Simulation summary

The neutral point defect H<sub>i</sub> in lithium monoarsenide (No. 14) (32-atom cell) was studied in PBEsol, where its largest shift of a host atom equals 0.326 Å.
Within HSE06, Ru<sub>2</sub>NiCuAl<sub>4</sub> (No. 107) is found to have a calculated band gap of 0.0 eV.
Co substituting for Sn in α-SnS (Pnma) (1 in 16) was studied in HSE06, where its substitution energy equals 0.0 eV.
Within HSE06, the point defect Sn<sub>Pd</sub> in PdCuGaO<sub>4</sub> (No. 74) (1 in 4) is found to have a calculated widest gap near the Fermi level of 1.050 eV and a calculated gap between filled and empty levels of 1.050 eV.
Zn substituting for Cd (site 2 of 2) in Cd2B2O5 (P-1) (1 in 8) was studied in r2SCAN, where its calculated widest gap near the Fermi level equals 3.239 eV and its calculated gap between filled and empty levels equals 3.239 eV.
LiVF<sub>6</sub> (No. 12) was studied in HSE06, where its calculated widest gap near the Fermi level equals 4.880 eV and its calculated gap between filled and empty levels equals 4.880 eV.
Pt7Zn2 (P-31m) was studied in HSE06, where its elastic constant C33 equals 353.9 GPa, its elastic constant C44 equals 56.14 GPa, its highest zone-centre vibration of the computed cell equals 204.9 cm⁻¹, its Poisson's ratio (Hill average) equals 0.359, its longitudinal speed of sound in a polycrystal equals 4.247 km/s and its transverse speed of sound in a polycrystal equals 1.989 km/s.
Within DD-PBE0, the point defect Re<sub>Ta</sub> in 6H-Ba<sub>4</sub>Ta<sub>2</sub>O<sub>9</sub> (No. 176) (1 in 4) (remark: doubtful: the run may have ended in a false, metastable or unconverged electronic or spin state) is found to have a calculated widest gap near the Fermi level of 2.372 eV and a calculated gap between filled and empty levels of 0.000 eV.
hafnium germanate (No. 18) was studied in r2SCAN, where its mean electron mass equals 0.46 electron masses.
Within PET-OMat-S (machine-learned potential), V<sub>2</sub>Ti<sub>2</sub>O<sub>7</sub> (No. 12) is found to have a volume of 13 Å³ per atom.
The neutral point defect H<sub>i</sub> in TiMo<sub>3</sub>Se<sub>8</sub> (No. 187) (36-atom cell) was studied in r2SCAN, where its density of states within about 0.4 eV of the Fermi level equals 0.206 states/eV per atom.
Within r2SCAN+rVV10, the point defect Au<sub>Pd</sub> in Zr<sub>3</sub>PtPd<sub>2</sub>Al<sub>3</sub> (No. 157) (1 in 6) is found to have a substitution energy of 0.1 eV.